Computed values

V2CGe MAX phase by SCAN (remark: doubtful: it includes the strain energy of another functional's geometry) => E_f -0.55 eV per atom
trigonal VTaP2 in P-3m1, on the lattice of VWP2 by PBEsol => resistivity ρ at 300 K 24.4 micro-ohm cm